According to r2SCAN+rVV10, Pb₄GeS₅ (space group I4) has an electron density of states mass of 0.67 m_e, an effective density of conduction states at 300 K of 1.4e+19 per cm³, a distance to the next conduction band of 0.71 eV, a hole mass of 0.25 m_e, a hole density of states mass of 0.62 m_e and an effective density of valence states at 300 K of 1.2e+19 per cm³.

According to r2SCAN meta-GGA, AgCuZnF₆ (space group P3̄1c) has an electron density of states mass of 15 m_e, an effective density of conduction states at 300 K of 1.5e+21 per cm³, a distance to the next conduction band of its spin of 0.08 eV, a hole mass of 3.4 m_e, a hole density of states mass of 4.8 m_e and an effective density of valence states at 300 K of 2.6e+20 per cm³.

At the r2SCAN+rVV10 level, C₂₂H₂₆Br₂N₂O₂ (space group P1̄) shows an electron density of states mass of 5.8 m_e, an effective density of conduction states at 300 K of 3.5e+20 per cm³, a distance to the next conduction band of 0.12 eV, a hole mass of 15 m_e, a hole density of states mass of 10 m_e and an effective density of valence states at 300 K of 8.3e+20 per cm³.

At the r2SCAN+U level, LiTi3O6 (space group Cm) shows an electron density of states mass of 7.3 m_e, an effective density of conduction states at 300 K of 4.9e+20 per cm³, a distance to the next conduction band of its spin of 0.15 eV, a hole mass of 6.2 m_e, a hole density of states mass of 10 m_e and an effective density of valence states at 300 K of 8.1e+20 per cm³.

At the r2SCAN meta-GGA level, Na₄Sr₂SiP₄ (space group Cc) shows an electron density of states mass of 0.34 m_e, an effective density of conduction states at 300 K of 5.1e+18 per cm³, a distance to the next conduction band of 0.81 eV, a hole mass of 3.4 m_e, a hole density of states mass of 7.6 m_e and an effective density of valence states at 300 K of 5.2e+20 per cm³.

According to r2SCAN+rVV10, C₁₂H₁₄N₂ (space group P2₁) has an electron density of states mass of 3.2 m_e, an effective density of conduction states at 300 K of 1.4e+20 per cm³, a distance to the next conduction band of 0.11 eV, a hole mass of 4.4 m_e, a hole density of states mass of 6.0 m_e and an effective density of valence states at 300 K of 3.7e+20 per cm³.

According to r2SCAN meta-GGA, PrNdS₂F₂ (space group P4mm) has an electron density of states mass of 0.45 m_e, an effective density of conduction states at 300 K of 7.5e+18 per cm³, a distance to the next conduction band of 1.64 eV, a hole mass of 0.68 m_e, a hole density of states mass of 2.0 m_e and an effective density of valence states at 300 K of 7.1e+19 per cm³.

According to r2SCAN+U, SrNiCoF₆ (space group P3̄1c) has an electron density of states mass of 37 m_e, an effective density of conduction states at 300 K of 5.7e+21 per cm³, a distance to the next conduction band of its spin of 0.00 eV, a distance to the conduction bottom of the other spin of 0.47 eV, a hole density of states mass of 34 m_e and an effective density of valence states at 300 K of 5e+21 per cm³.

According to r2SCAN meta-GGA, cesium fluorosulfonate (space group P2₁/c) has an electron density of states mass of 0.53 m_e, an effective density of conduction states at 300 K of 9.6e+18 per cm³, a distance to the next conduction band of 1.32 eV, a hole mass of 47 m_e, a hole density of states mass of 29 m_e and an effective density of valence states at 300 K of 3.9e+21 per cm³.

According to r2SCAN+rVV10, RbInBr₂ (space group P4/mmm) has an electron density of states mass of 0.70 m_e, an effective density of conduction states at 300 K of 1.5e+19 per cm³, a distance to the next conduction band of 0.49 eV, a hole mass of 0.34 m_e, a hole density of states mass of 0.51 m_e and an effective density of valence states at 300 K of 9.2e+18 per cm³.

According to r2SCAN+U, LiCoRhF₆ (space group P4₂nm) has an electron density of states mass of 4.8 m_e, an effective density of conduction states at 300 K of 2.6e+20 per cm³, a distance to the next conduction band of its spin of 0.00 eV, a hole density of states mass of 28 m_e, an effective density of valence states at 300 K of 3.7e+21 per cm³ and a distance to the next valence band of its spin of 0.00 eV.

According to r2SCAN meta-GGA, LaPO4 (space group I41/a) has an electron density of states mass of 43 m_e, an effective density of conduction states at 300 K of 7e+21 per cm³, a distance to the next conduction band of 0.00 eV, a hole mass of 3.4 m_e, a hole density of states mass of 8.0 m_e and an effective density of valence states at 300 K of 5.7e+20 per cm³.

According to r2SCAN meta-GGA, perovskite strontium plutonate has an electron density of states mass of 4.5 m_e, an effective density of conduction states at 300 K of 2.4e+20 per cm³, a distance to the next conduction band of its spin of 0.00 eV, a distance to the conduction bottom of the other spin of 1.18 eV, a hole mass of 3.0 m_e and a hole density of states mass of 2.3 m_e.

According to r2SCAN+U, RaY2NiO5 (space group Immm) has an electron density of states mass of 0.78 m_e, an effective density of conduction states at 300 K of 1.7e+19 per cm³, a distance to the next conduction band of its spin of 0.39 eV, a hole mass of 1.5 m_e, a hole density of states mass of 2.3 m_e and an effective density of valence states at 300 K of 8.7e+19 per cm³.

According to r2SCAN+rVV10, C₆H₁₄N₄O₈S₂ (space group Cc) has an electron density of states mass of 9.8 m_e, an effective density of conduction states at 300 K of 7.7e+20 per cm³, a distance to the next conduction band of 0.00 eV, a hole mass of 19 m_e, a hole density of states mass of 14 m_e and an effective density of valence states at 300 K of 1.3e+21 per cm³.

According to r2SCAN+U, AgCo(SeO₄)₂ (space group C2/m) has an electron density of states mass of 2.8 m_e, an effective density of conduction states at 300 K of 1.2e+20 per cm³, a distance to the next conduction band of its spin of 2.94 eV, a hole mass of 4.2 m_e, a hole density of states mass of 5.0 m_e and an effective density of valence states at 300 K of 2.8e+20 per cm³.